Calculated properties

amorphous In-Ga-Zn-O (In:Ga:Zn = 5:1:6), Zn atom (neighbours O at 1.94, 1.99, 2.01 and 2.05 Å; nearest metal Zn at 2.72 Å), defect-free, quenched sample 6 by HSE06 ΔSCF on r²SCAN geometries (remark: not checked against measurements; a learned potential made the glass) → EB(Zn 2p) − ⟨EB(Zn 2p, defect-free film)⟩ 0.10 eV
adlayer of CuCp on Al/Cu-terminated θ-CuAl2(101), 1.41 nm² cell by rev-vdW-DF2 → electron work function at a surface coverage of 0.7 nm⁻² 4.22 eV, mean Bader charge per adsorbate at 0.7 per nm² -1.33 e, electron work function at a surface coverage of 1.4 nm⁻² 4.04 eV, mean Bader charge per adsorbate at 1.4 per nm² -1.33 e, electron work function at a surface coverage of 3.6 nm⁻² 4.38 eV, mean Bader charge per adsorbate at 3.6 per nm² -1.25 e
clean C54-TiSi2(001), surface Si atom (bonded to 2 Si and 4 Ti, and to C of the adsorbate; 0.1 Å above the adsorbate-free surface's top heavy atom; one of 2 alike) beside intact adsorbed C2H2, coverage 0.64 per nm² by r²SCAN+rVV10 (remark: the thin slab distorts; the surface is metastable, as it has a lower form) → length of the shortest silicon–silicon bond 2.59 angstrom, longest Si–Si bond 2.60 angstrom, minimum Si–Ti bond length 2.62 angstrom, distance from Si to its farthest bonded Ti neighbor 2.94 angstrom, surface–adsorbate Si–C bond length 1.87 angstrom
[Ce(H2O)8]³⁺ + C10H12N2O8⁴⁻ ⇌ [Ce(C10H12N2O8)(H2O)2]⁻ + 6 H2O (aq), ligand, in any protonation state: ethylenediaminetetraacetate by ωB97M-V/SMD//B3LYP-D4 with 12 explicit outer waters (remark: this method missed its lab check; the method's mean absolute error on like measurements is 2.5 log units) → binding constant expressed as log10 K at 25 °C 29.3, standard Gibbs free energy of reaction at 25 °C -167.4 kJ/mol
B2 Zr1 (space group P6/mmm), Fe_Zr center by PBEsol on r²SCAN geometries (remark: not checked against measurements; may not be converged with the cell's size) → defect formation energy of dissolved Fe, chemical potentials fixed by bulk Fe and bulk Zr 4.22 eV
elementary step Al(CH3)F* → AlF* + CH3* on the Al-terminated D0₂₃-ZrAl3(110) slab by rev-vdW-DF2 → Al-C bond length in the transition state (breaking bond) 2.55 angstrom, magnitude of the TS imaginary frequency with the slab atoms held fixed 63 cm^-1, q_Bader(ads) at the TS -0.82 e, ZPE correction to Ea,fwd -0.01 eV
reaction [Pb(C2H4NO2)(H2O)3]⁺ ⇌ [Pb(C2H4NO2)(OH)(H2O)] + H2O + H⁺ in aqueous solution, ligand, in any protonation state: glycinate by r²SCAN-D4/SMD//B3LYP-D4 with 12 explicit outer waters (remark: the same calculation in ωB97M-V/SMD missed its lab check; the method's mean absolute error on like measurements is 2.6 log units) → pKa value at 25 °C 3.0
CH3C(O)2CHC(CH)O/Ir(100) adsorption system by RPBE//rev-vdW-DF2 (remark: the same calculation in rev-vdW-DF2 missed its lab check) → formation energy referenced to gas-phase CH4, H2O and H2 7.67 eV
alpha-BeO, F_O center, charge -1, atom: O with 3 Be at 1.57 Å, 5.1 Å from the defect by r²SCAN ΔSCF (remark: such values missed their lab check) → O 1s binding energy shift with respect to the pristine bulk -1.71 eV, O 1s BE shift due to initial-state effects, relative to the perfect lattice -1.67 eV, final-state relaxation contribution to the O 1s BE shift from the perfect-lattice value -0.04 eV
HfZrO4 (space group Pc), Cr on Hf's site, net spin 1 μB at charge +1 and 2 μB at charge 0 by HISS (remark: such values missed their lab check) → vertical emission energy for radiative capture of an electron by the defect in charge state +1 3.87 eV, vertical electron photoionization energy of the defect in charge state 0 6.49 eV
W (space group Im-3m), randomly placed Cl atoms on W sites, 3.0 per 100 lattice sites by r²SCAN on PBEsol geometries → N(EF) 0.39 states/(eV atom)
inward diffusion of N at the Sc-terminated ScSi(010) surface, axes c < a < b, the most weakly bound atom of an adsorbed layer of 10.3 N atoms/nm² (6 per cell), with the others left on the surface, from its most stable site up to 2.15 Å deep to that 2.15 to 4.3 Å deep by RPBE + harmonic transition-state theory on rescaled rev-vdW-DF2 geometries and vibrations (remark: not checked against measurements) → log10 of the rate coefficient in 1/s at 200 °C -0.6, log10 of the rate coefficient in 1/s at 300 °C 1.8, log10 of the rate coefficient in 1/s at 400 °C 3.4
reaction AlCpI* → Al(Cp)* + I* on Al-terminated NiAl(100) by harmonic transition-state theory on optB88-vdW//rev-vdW-DF2 (remark: the same calculation in rev-vdW-DF2 missed its lab check on barriers; an adsorbate's ring lies on the surface, and has nearly left its metal) → log10(k1/s⁻¹), forward step, T = 200 °C 10.8, log10(k1/s⁻¹), forward step, T = 300 °C 11.1, log10(k1/s⁻¹), forward step, T = 400 °C 11.3, log10 kb (s⁻¹ per site, unit coverages) at 300 °C 8.9
HfSiO4 (space group I41/amd), B on Si's site next to P on Si's site, charge +1, spin 1/2, about Cs symmetry by DD-PBE0 on HSE06 geometries → total boron spin population -0.01 electrons, total hafnium spin population -0.02 electrons, total oxygen spin population 1.03 electrons, total phosphorus spin population 0.00 electrons, total silicon spin population 0.00 electrons
isolated tin adatom on an unsupported phosphorene monolayer by HSE06 hybrid DFT (remark: not checked against measurements) → neutral defect formation energy (α-tin reference) 1.67 eV
CuAu-I ordered In0.5Ga0.5As (space group P-4m2), H_i-C_As, In and Ga in alternate (001) planes (the real alloy is mostly random), charge 0, Cs symmetry, local vibrational mode: the 3rd highest of 6, a bend or wag of H across its bond to C by PBEsol at r²SCAN's lattice (remark: the structure may be metastable in r2SCAN) → harmonic mode frequency ω (64-site supercell, Brillouin zone sampled at one point) 731 cm^-1
Cl_O defect in a-In-Zn-O (In/Zn = 1/5), at an O site originally bonded to Zn at 1.94 Å, Zn at 1.94 Å, Zn at 2.03 Å, Zn at 2.14 Å by r2SCAN meta-GGA (remark: a learned potential made the glass; not checked against measurements; one site in one model; includes a lasting rearrangement of the glass) → Fermi level, counted upwards from the conduction band minimum, at which the ion takes two electrons and parts into a neutral O vacancy and a distant ion (charge +1) 1.33 eV
isolated Al atom adsorbed on 1L-WS2 at +1.5% biaxial strain by rev-vdW-DF2 (remark: the same calculation in r2SCAN+rVV10 missed its lab check on metal adatoms) → adsorption energy relative to the free atom (negative = bound) -1.209 eV
amorphous In-Ga-Zn-O (In:Ga:Zn = 3:2:1), O atom (bonded to 1 In, 1 Ga and 1 Zn; 3.19 Å from the defect) at an O vacancy holding one H (charge -1; as H on metal; the missing O was bonded to 2 In and 2 Ga; nearest metals Ga at 1.6 Å, Ga at 1.7 Å, In at 2.5 Å, In at 2.9 Å and In at 3.5 Å) by r2SCAN meta-GGA (remark: not checked against measurements; a learned potential made the glass; metals trap two of the electrons, and in HSE06 such forms are almost never as stable as charge +1; includes a lasting rearrangement of the glass; without the cell's charged background, about 0.2 eV higher per unit of positive charge; with the core hole its sign may differ) → O 1s BE shift (initial state only) vs. mean O BE of the defect-free film -0.51 eV, ΔEB(O 1s, initial state) with respect to the same site in the defect-free cell -0.30 eV
MoC (space group P-6m2), dissolved Ti, rich limits set by the pure elements or spontaneous vacancies, ignoring other compounds by RPBE on r²SCAN geometries (remark: the same calculation in r2SCAN missed its lab check) → equilibrium activation energy for diffusion by the Mo vacancy mechanism, relative to its most stable site (Mo-rich limit) 8.23 eV, C-rich equilibrium activation enthalpy of diffusion via V_Mo, with its most stable site as the zero of energy 7.86 eV
single Pd adatom at an A step (with a square microfacet) of Hf(0001) by transition-state theory on r²SCAN+rVV10 with PBEsol's prefactor (remark: this method missed its lab check on barriers; the slab's magnetism may be an artefact) → hop frequency per pathway on the terrace at 25 °C 1.5e+07 s⁻¹, hop frequency per pathway on the terrace at 100 °C 1.6e+08 s⁻¹, hop frequency per pathway on the terrace at 250 °C 2.6e+09 s⁻¹, hop frequency per pathway on the terrace at 400 °C 1.2e+10 s⁻¹
H-terminated Si(100)-(2×1) (one H per dimer atom), etch step (*Si)2(*SiH)Si• + COF2(g) → (*Si)2(*SiH)SiF + COF(g) (the dangling bond taking F from COF2), 1.18 nm² cell by HSE06-D3(BJ)//r²SCAN+rVV10 (remark: its k-points omit Γ, so the gap may be too wide) → bottom of the slab's unoccupied states relative to vacuum at the end of the step, with any evolved gas removed -3.61 eV
gas-phase dissociation Hf(OMe)3(OSiMe3)⁺ → Hf(OMe)3⁺ + OSiMe3 by ωB97M-V//ωB97X-D3(BJ) (remark: not checked against measurements) → dissociation energy D_0 3.10 eV
clean Cu(110), surface Cu atom (bonded to H and 7 Cu; 0.1 Å above the adsorbate-free surface's top heavy atom; one of 2 alike) beside the adsorbed product of the step NH3 → NH2* + H* (NH3 dissociates at a bond to H), coverage 0.93 per nm² by r²SCAN on r²SCAN+rVV10 geometries (remark: the product may have lower forms) → ground-state partial charge on Cu from Bader analysis 0.11 e, final-state partial charge on Cu from Bader analysis, including the charge of the core hole 0.58 e
zinc-blende InP, Ni_In center, charge -1, 2 unpaired electrons, no free-carrier scattering, 1e20 defects/cm³, 300 K, relaxation-time approximation by PBEsol (partly with r²SCAN force constants) + T-matrix and Boltzmann transport (remark: the same calculation in r2SCAN missed its lab check on dopants that give free carriers; the defect's scattering is probably a little low; leaves out scattering by the defect's spin or reorientation; from a small supercell, whose images affect the defect strongly; sensitive to a small gap between the defect's levels) → phonon frequency at 50% thermal conductivity accumulation 1.3 THz, phonon mean free path (MFP) at which cumulative κ reaches 50% of the total 110 nm
hexagonal GaN, V_Ga-Mg_Ga, net spin 2 μB at charge 0 and 3 μB at charge -1, in a metastable form at charge 0 by HISS (remark: may be a broken-symmetry spin state; the spin is unsure; such values missed their lab check) → vertical emission energy for radiative capture of an electron by the defect in charge state 0 1.82 eV, vertical electron photoionization energy of the defect in charge state -1 3.17 eV, photon energy of vertical emission on hole capture at charge -1, if radiative 0.89 eV, vertical photoionization energy for hole emission from charge state 0 2.24 eV
Wulff-shaped particle of α (corundum, R-3c) Ga2O3, with water at a chemical potential of -1.0 eV from a free molecule's energy at 0 K, from bulk and surface energies alone by LDA on r²SCAN+rVV10 geometries (remark: the same calculation in r2SCAN+rVV10 missed its lab check; probably wrong, as the bulk phases come out in the wrong order) → equivalent sphere diameter above which it is more stable than the β (C2/m) phase (at that phase's density) 8.2 nm
2H-AlN, Si_Al-B_Al, charge 0, C1 symmetry, atom: the defect's Si, with 4 N as neighbours by r2SCAN meta-GGA → largest eigenvalue of the on-site force-constant matrix (all other atoms held fixed) 40.3 eV/Å², on-site force constant along the intermediate principal axis (all other atoms fixed) 29.2 eV/Å², lowest eigenvalue of the single-atom Hessian (all other atoms frozen) 28.5 eV/Å²
monoclinic HfO2, Pb_Hf center, charge -1, spin 1/2, about C1 symmetry, nucleus: O with 3 Hf at 2.12 to 2.19 Å and 1 Pb at 2.30 Å, 2.3 Å from the atom with the most spin by HSE06 hybrid DFT (remark: this charge is never the stable one) → ¹⁷O isotropic hyperfine coupling constant -74.5 MHz, ¹⁷O anisotropic HFCC A_aniso (A∥ = A_iso + 2A_aniso) -16.6 MHz, ¹⁷O quadrupolar coupling constant CQ -1.05 MHz, quadrupole asymmetry parameter 0.19, Voronoi spin population of the atom 0.106 electrons, integrated s spin density inside the atomic PAW sphere 0.009 electrons
gas-phase proton-transfer reaction GeClF3 + HF → GeF4 + HCl by CCSD(T)//ωB97X-D3(BJ) → ΔH_rxn at 298 K 5.8 kJ/mol
gaseous ZnMe(SiCl3), name: methyl(trichlorosilyl)zinc by G0W0@ωB97X-D3(BJ)//ωB97X-D3(BJ) (remark: not checked against measurements) → EB of occupied level 2 (numbered from the HOMO, degenerate levels grouped) 11.5 eV, EB of occupied level 3 (numbered from the HOMO, degenerate levels grouped) 11.6 eV, EB of occupied level 4 (numbered from the HOMO, degenerate levels grouped) 11.9 eV, EB of occupied level 5 (numbered from the HOMO, degenerate levels grouped) 12.6 eV, EB of occupied level 6 (numbered from the HOMO, degenerate levels grouped) 13.8 eV, EB of occupied level 7 (numbered from the HOMO, degenerate levels grouped) 14.0 eV
polar tetragonal (P4mm) BaTiO3(001) slab between the (001) faces of two short-circuited vanadium electrodes, 17 cation planes thick, ending in BaO, bcc V strained to fit the film, started as one domain, polarity named as it started by HSE06 band edges on the r²SCAN+rVV10 line-up (remark: this method missed its lab check; the electrode is strained by up to 5.9%; the film split into two opposed domains, so its polarization and field are only means; carriers spilled into the film in r2SCAN+rVV10, so barriers and fields reflect a pinned band edge, not the interface; rough, as the potential in the film isn't linear) → n-type Schottky barrier with polarisation pointing away from the interface -0.04 eV, electron barrier height for polarization directed toward the interface -0.06 eV, p-type Schottky barrier with polarisation pointing away from the interface 3.30 eV, depth of the valence-band maximum below the electrode Fermi level (P toward the interface) 3.32 eV